First-principles data

CaMg₂Au₂ in I4/mmm | vdW-DF-C09 | ΔHf -0.59 eV atom⁻¹